According to time-dependent LDA, rutile-type CrO2 has a main EELS peak energy (TDDFT) of 28.6 eV.

According to time-dependent LDA, Cl6Li2Th (P-31m) has a main EELS peak energy (TDDFT) of 22.8 eV.

At the time-dependent r2SCAN level, AlBe4Pt (F-43m) shows a main EELS peak energy (TDDFT) of 20.9 eV.

At the time-dependent r2SCAN level, B2Hf3Ir5 (P4/mbm) shows a main EELS peak energy (TDDFT) of 25.3 eV.

According to time-dependent LDA, BeCrP4 (P2/m) has a main EELS peak energy (TDDFT) of 20.9 eV.

According to time-dependent LDA, B2MoRu2 (Cmmm) has a main EELS peak energy (TDDFT) of 27.8 eV.

According to time-dependent r2SCAN, OsSiW (Pnma) has a main EELS peak energy (TDDFT) of 25.2 eV.

At the time-dependent LDA level, Cs3AlCl6 (Fm-3m) shows a main EELS peak energy (TDDFT) of 21.5 eV.

According to time-dependent LDA, MgSiO3 (R3c) has a main EELS peak energy (TDDFT) of 26.0 eV.

According to time-dependent LDA, Li4P2S6 (P-31m) has a main EELS peak energy (TDDFT) of 19.1 eV.

At the time-dependent LDA level, AuNa3Sr (Cmcm) shows a main EELS peak energy (TDDFT) of 5.9 eV.

According to time-dependent LDA, AlCl4Rb (I41/a) has a main EELS peak energy (TDDFT) of 21.6 eV.

According to time-dependent LDA, BCMo2 (Cmcm) has a main EELS peak energy (TDDFT) of 26.7 eV.

At the time-dependent r2SCAN level, cotunnite-type S2Th shows a main EELS peak energy (TDDFT) of 27.3 eV.

At the time-dependent r2SCAN level, wurtzite CSi shows a main EELS peak energy (TDDFT) of 22.6 eV.

At the time-dependent LDA level, MgCN2 (R-3m) shows a main EELS peak energy (TDDFT) of 21.8 eV.